Crystal; System; Theory; Remark; Result
Si dangling bond (backed by two O and one Si) with added Cl near the interface of SiO2 on Si(001) (model 2); at a depth of 0.9 Å in amorphous SiO₂ from interface 1; HISS; "one site in one model; the defect moves or rebonds away from this site; the site was built around H, so may be tight; a lower structure may be missing; not checked against measurements"; "energy of passivation with Cl₂ molecules as the source or sink of atoms (E_F midway between the Si VBM and CBM, negative if exothermic) -1.87 eV; defect passivation energy with HCl as the reactant and 1/2 H₂ as the byproduct (Fermi energy at the center of the silicon bandgap, negative if exothermic) -0.85 eV"
chlorine–nitrogen-vacancy complex in the vicinity of the Si(001)–Si₃N₄ interface; in the silicon, 0.1 Å away from interface 1; r2SCAN; "one site in one model; the defect moves or rebonds away from this site; includes a wider rearrangement of the stack; not checked against measurements"; "energy of passivation with Cl₂ molecules as the source or sink of atoms (E_F midway between the Si VBM and CBM, negative if exothermic) -2.54 eV; defect passivation energy with HCl as the reactant and 1/2 H₂ as the byproduct (Fermi energy at the center of the silicon bandgap, negative if exothermic) -1.58 eV"
near-interface V_O–Cl defect in the a-SiO₂/β-Ga₂O₃(-201) stack; depth 1.0 Å in β-Ga₂O₃ (from interface 1); HSE06; "one site in one model; not checked against measurements"; "passivation reaction energy (negative if exothermic) exchanging atoms with Cl2 molecules (Fermi level at mid-gap of β-Ga2O3) -1.00 eV; passivation reaction energy (negative if exothermic) from HCl, releasing 1/2 H2 (Fermi level at mid-gap of β-Ga2O3) -0.02 eV"
a regular Si-Si bond with added Cl near the interface of Si4O5N2 on Si(001); 1.0 Å into the Si from interface 1; HSE06; "one site in one model; not checked against measurements"; "energy of passivation with Cl₂ molecules as the source or sink of atoms (E_F midway between the Si VBM and CBM, negative if exothermic) -0.54 eV; defect passivation energy with HCl as the reactant and 1/2 H₂ as the byproduct (Fermi energy at the center of the silicon bandgap, negative if exothermic) 0.44 eV"